Simulation summary

MACE-MPA-0 (machine-learned potential) gives tetragonal AsBaNi2P in P4mm (uniaxial strain ∥ [110]: -1.6%) a ΔE vs. the undeformed cell of 1.331 meV per atom and a uniaxial stress σ (positive in tension) of -1.386 GPa.
PET-OMAD-S (machine-learned potential) gives orthorhombic CdLiO4P in Pnma (uniaxial strain ∥ [100]: -0.75%) a ΔE vs. the undeformed cell of 0.132 meV per atom and a uniaxial stress σ (positive in tension) of -0.521 GPa.
PET-MAD-S 1.6 (machine-learned potential) gives tetragonal strontium hafnium bismuth antimonide SrHfBi2Sb4 in P4/mmm (+2% (001) biaxial strain) a ΔE vs. the undeformed cell of 5.823 meV per atom and an average in-plane normal stress (+ tensile, − compressive) of 1.617 GPa.
GFN1-xTB (tight binding) predicts that rhombohedral ordered Sn0.4Ge0.6 in R-3m (-0.8% (0001) biaxial strain) has a ΔE vs. the undeformed cell of 1.128 meV per atom and an average in-plane normal stress (+ tensile, − compressive) of -0.765 GPa.
MACE-MPA-0 (machine-learned potential) predicts that Li2Cd2NP in R3m (+1.5% shear strain between [0001] and [11-20]) has a ΔE vs. the undeformed cell of 0.342 meV per atom and a shear stress τ of 0.456 GPa.
LDA gives CdHgSeTe in R3m (+1% uniaxial strain along [0001]) a ΔE vs. the undeformed cell of 0.562 meV per atom and a uniaxial stress σ (positive in tension) of 0.590 GPa.
PBEsol predicts that tetragonal niobium arsenide NbAs in I41md (-1.5% (100) biaxial strain) has a ΔE vs. the undeformed cell of 6.540 meV per atom and an average in-plane normal stress (+ tensile, − compressive) of -3.826 GPa.
PET-OMat-S (machine-learned potential) predicts that hexagonal zirconium silver carbide Zr2AgC in P63/mmc (+1% (0001) biaxial strain) has a ΔE vs. the undeformed cell of 2.252 meV per atom and an average in-plane normal stress (+ tensile, − compressive) of 2.051 GPa.
GFN1-xTB (tight binding) gives tetragonal gallium aluminum arsenide GaAl2As3 in I-4m2 (-1% (001) biaxial strain) a ΔE vs. the undeformed cell of 1.145 meV per atom and an average in-plane normal stress (+ tensile, − compressive) of -0.827 GPa.
EAM (force field) predicts that monoclinic intermetallic Pt2Ni3Cu5 in C2/m (uniaxial strain ∥ [100]: +3%) has a ΔE vs. the undeformed cell of 5.545 meV per atom and a uniaxial stress σ (positive in tension) of 4.964 GPa.
PET-OMat-S (machine-learned potential) gives La4Mn3FeSi4 in Pmm2 (+3% biaxial strain in the (001) plane, other dimensions held) a ΔE vs. the undeformed cell of 18.27 meV per atom and an average in-plane normal stress (+ tensile, − compressive) of 4.269 GPa.
PBE gives hexagonal ordered Ta0.5Nb0.5C in P-6m2 (+3% axial strain along [11-20] at fixed cross-section) (remark: doubtful) a ΔE vs. the undeformed cell of 10.45 meV per atom.